DFT results

Within HSE06 + Boltzmann transport with a constant mean free path, CaRh$_{2}$P$_{2}$ (No. 139) (crystal structure from r2SCAN) (remark: not checked against measurements) is found to have a transverse orbital magnetoresistance Δρ/ρ (averaged over three axes, with field times mean free path at 100 T nm) of 1.6 %, a transverse orbital magnetoresistance Δρ/ρ (averaged over three axes, with field times mean free path at 1000 T nm) of 61 %, a longitudinal orbital magnetoresistance Δρ/ρ (averaged over three axes, with field times mean free path at 100 T nm) of 0.44 % and a longitudinal orbital magnetoresistance Δρ/ρ (averaged over three axes, with field times mean free path at 1000 T nm) of 9.5 %.
Within HSE06 + Boltzmann transport with a constant mean free path, In$_{2}$Bi (No. 194) (crystal structure from r2SCAN) (remark: not checked against measurements; without dispersion, so weakly bound layers or chains may lie too far apart) is found to have a transverse orbital magnetoresistance Δρ/ρ (averaged over three axes, with field times mean free path at 100 T nm) of 4.2 %, a transverse orbital magnetoresistance Δρ/ρ (averaged over three axes, with field times mean free path at 1000 T nm) of 76 %, a longitudinal orbital magnetoresistance Δρ/ρ (averaged over three axes, with field times mean free path at 100 T nm) of 1.6 % and a longitudinal orbital magnetoresistance Δρ/ρ (averaged over three axes, with field times mean free path at 1000 T nm) of 24 %.
Within LAK + Boltzmann transport with a constant mean free path, Cu$_{3}$SbSe$_{4}$ (No. 121) (crystal structure from r2SCAN) (remark: not checked against measurements) is found to have a transverse orbital magnetoresistance Δρ/ρ (averaged over three axes, with field times mean free path at 100 T nm) of 2.4 %, a transverse orbital magnetoresistance Δρ/ρ (averaged over three axes, with field times mean free path at 1000 T nm) of 84 %, a longitudinal orbital magnetoresistance Δρ/ρ (averaged over three axes, with field times mean free path at 100 T nm) of 1.9 % and a longitudinal orbital magnetoresistance Δρ/ρ (averaged over three axes, with field times mean free path at 1000 T nm) of 26 %.
BaZnSi (P63/mmc) (r2SCAN structure) was studied in PBEsol + Boltzmann transport with a constant mean free path (remark: not checked against measurements), where its transverse orbital magnetoresistance Δρ/ρ (averaged over three axes, with field times mean free path at 100 T nm) equals 1.2 %, its transverse orbital magnetoresistance Δρ/ρ (averaged over three axes, with field times mean free path at 1000 T nm) equals 52 %, its longitudinal orbital magnetoresistance Δρ/ρ (averaged over three axes, with field times mean free path at 100 T nm) equals 0.15 % and its longitudinal orbital magnetoresistance Δρ/ρ (averaged over three axes, with field times mean free path at 1000 T nm) equals 4.8 %.
W (No. 229) (crystal structure from r2SCAN) was studied in HSE06 + Boltzmann transport with a constant mean free path (remark: not checked against measurements), where its transverse orbital magnetoresistance Δρ/ρ (averaged over three axes, with field times mean free path at 100 T nm) equals 0.98 %, its transverse orbital magnetoresistance Δρ/ρ (averaged over three axes, with field times mean free path at 1000 T nm) equals 32 %, its longitudinal orbital magnetoresistance Δρ/ρ (averaged over three axes, with field times mean free path at 100 T nm) equals 0.041 % and its longitudinal orbital magnetoresistance Δρ/ρ (averaged over three axes, with field times mean free path at 1000 T nm) equals 0.61 %.
Ba$_{2}$PdP$_{3}$ (No. 14) (r2SCAN-relaxed structure, a < b < c) was studied in HSE06 + Boltzmann transport with a constant mean free path (remark: not checked against measurements; without dispersion, so weakly bound layers or chains may lie too far apart), where its transverse orbital magnetoresistance Δρ/ρ (averaged over three axes, with field times mean free path at 100 T nm) equals 4.2 %, its transverse orbital magnetoresistance Δρ/ρ (averaged over three axes, with field times mean free path at 1000 T nm) equals 86 %, its longitudinal orbital magnetoresistance Δρ/ρ (averaged over three axes, with field times mean free path at 100 T nm) equals 2.7 % and its longitudinal orbital magnetoresistance Δρ/ρ (averaged over three axes, with field times mean free path at 1000 T nm) equals 41 %.
Within HSE06 + Boltzmann transport with a constant mean free path, NbS (No. 187) (crystal structure from r2SCAN) (remark: not checked against measurements) is found to have a transverse orbital magnetoresistance Δρ/ρ (averaged over three axes, with field times mean free path at 100 T nm) of 0.38 %, a transverse orbital magnetoresistance Δρ/ρ (averaged over three axes, with field times mean free path at 1000 T nm) of 17 %, a longitudinal orbital magnetoresistance Δρ/ρ (averaged over three axes, with field times mean free path at 100 T nm) of 0.21 % and a longitudinal orbital magnetoresistance Δρ/ρ (averaged over three axes, with field times mean free path at 1000 T nm) of 11 %.
YNiSi (Pnma) (r2SCAN structure, axes b < a < c) was studied in HSE06 + Boltzmann transport with a constant mean free path (remark: not checked against measurements), where its transverse orbital magnetoresistance Δρ/ρ (averaged over three axes, with field times mean free path at 100 T nm) equals 2.2 %, its transverse orbital magnetoresistance Δρ/ρ (averaged over three axes, with field times mean free path at 1000 T nm) equals 46 %, its longitudinal orbital magnetoresistance Δρ/ρ (averaged over three axes, with field times mean free path at 100 T nm) equals 1.3 % and its longitudinal orbital magnetoresistance Δρ/ρ (averaged over three axes, with field times mean free path at 1000 T nm) equals 23 %.
B2 ScAg (Pm-3m) (r2SCAN structure) was studied in r2SCAN + Boltzmann transport with a constant mean free path (remark: not checked against measurements), where its transverse orbital magnetoresistance Δρ/ρ (averaged over three axes, with field times mean free path at 100 T nm) equals 0.96 %, its transverse orbital magnetoresistance Δρ/ρ (averaged over three axes, with field times mean free path at 1000 T nm) equals 21 %, its longitudinal orbital magnetoresistance Δρ/ρ (averaged over three axes, with field times mean free path at 100 T nm) equals 0.30 % and its longitudinal orbital magnetoresistance Δρ/ρ (averaged over three axes, with field times mean free path at 1000 T nm) equals 6.1 %.
Within HSE06 + Boltzmann transport with a constant mean free path, B32 LiZn (crystal structure from r2SCAN) (remark: not checked against measurements) is found to have a transverse orbital magnetoresistance Δρ/ρ (averaged over three axes, with field times mean free path at 100 T nm) of 0.46 %, a transverse orbital magnetoresistance Δρ/ρ (averaged over three axes, with field times mean free path at 1000 T nm) of 17 %, a longitudinal orbital magnetoresistance Δρ/ρ (averaged over three axes, with field times mean free path at 100 T nm) of 0.28 % and a longitudinal orbital magnetoresistance Δρ/ρ (averaged over three axes, with field times mean free path at 1000 T nm) of 8.9 %.
Within LAK + Boltzmann transport with a constant mean free path, BaCuP (No. 194) (crystal structure from r2SCAN) (remark: not checked against measurements) is found to have a transverse orbital magnetoresistance Δρ/ρ (averaged over three axes, with field times mean free path at 100 T nm) of 1.7 %, a transverse orbital magnetoresistance Δρ/ρ (averaged over three axes, with field times mean free path at 1000 T nm) of 130 %, a longitudinal orbital magnetoresistance Δρ/ρ (averaged over three axes, with field times mean free path at 100 T nm) of 0.048 % and a longitudinal orbital magnetoresistance Δρ/ρ (averaged over three axes, with field times mean free path at 1000 T nm) of 1.2 %.
Within HSE06 + Boltzmann transport with a constant mean free path, Y$_{2}$CoGa$_{8}$ (No. 123) (crystal structure from r2SCAN) (remark: not checked against measurements) is found to have a transverse orbital magnetoresistance Δρ/ρ (averaged over three axes, with field times mean free path at 100 T nm) of 2.8 %, a transverse orbital magnetoresistance Δρ/ρ (averaged over three axes, with field times mean free path at 1000 T nm) of 59 %, a longitudinal orbital magnetoresistance Δρ/ρ (averaged over three axes, with field times mean free path at 100 T nm) of 1.3 % and a longitudinal orbital magnetoresistance Δρ/ρ (averaged over three axes, with field times mean free path at 1000 T nm) of 15 %.